Simulation summary

LiNbO3-type MgTiO3 [R3c] by DFT-PBEsol → enthalpy of formation -3.01 eV atom⁻¹; vs expt.: MgTiO3 (R-3): formation enthalpy = -1573.6 kJ/mol
Hg3Pb intermetallic [Cmmm] by DFT-PBEsol → enthalpy of formation 0.03 eV atom⁻¹
Tl2BeSiTe4 [I-42m] by r²SCAN+rVV10 → enthalpy of formation -0.30 eV atom⁻¹
Au3InBi2 intermetallic [P3m1] by DFT-PBE → enthalpy of formation -0.09 eV atom⁻¹
rubidium scandium aluminum arsenide Rb2ScAlAs4 [P42/m] by r²SCAN+rVV10 → enthalpy of formation -0.66 eV atom⁻¹
TaNbC [P3m1] by DFT-r2SCAN → enthalpy of formation -0.64 eV atom⁻¹
potassium thallium niobium oxide KTlNb2O6 [R3m] by DFT-r2SCAN → enthalpy of formation -2.52 eV atom⁻¹
SrPdAs [P63/mmc] by DFT-r2SCAN → enthalpy of formation -1.08 eV atom⁻¹
HfSnO4 [P21212] by DFT-HSE06 → enthalpy of formation -2.62 eV atom⁻¹
scandium cobalt antimonide ScCoSb [Pnma] by DFT-r2SCAN → enthalpy of formation -0.65 eV atom⁻¹
HfTiNCl2 [P3m1] by r²SCAN+rVV10 → enthalpy of formation -1.93 eV atom⁻¹
parkerite-type Rh3Bi2Se2 by DFT-PBEsol → enthalpy of formation -0.35 eV atom⁻¹
Os2HfAl intermetallic [Fm-3m] by DFT-r2SCAN → enthalpy of formation -0.56 eV atom⁻¹
zinc indium selenide ZnIn2Se4 [R3m] by r²SCAN+rVV10 → enthalpy of formation -0.67 eV atom⁻¹
Ca2InS2I3 [C2/m] by r²SCAN+rVV10 → enthalpy of formation -1.56 eV atom⁻¹
K4SeS [P4/mmm] by DFT-r2SCAN → enthalpy of formation -1.28 eV atom⁻¹
CsAs2F7 [C2] by DFT-r2SCAN → enthalpy of formation -2.45 eV atom⁻¹
thorium cobalt boride ThCo2B6 [Immm] by DFT-r2SCAN → enthalpy of formation -0.44 eV atom⁻¹
BeHCl [P212121] by DFT-r2SCAN → enthalpy of formation -0.85 eV atom⁻¹
copper zirconium nitride CuZrN2 [P63/mmc] by DFT-r2SCAN → enthalpy of formation -0.66 eV atom⁻¹
Ge2ON2 [Cmc21] by r²SCAN+D4 → enthalpy of formation -0.70 eV atom⁻¹
hafnium manganese phosphide HfMnP2 [P-3m1] by DFT-r2SCAN → enthalpy of formation -0.99 eV atom⁻¹
CsSeCN [P4mm] by r²SCAN+rVV10 → enthalpy of formation -0.43 eV atom⁻¹
UFe3B2 [P6/mmm] by DFT-r2SCAN → enthalpy of formation -0.24 eV atom⁻¹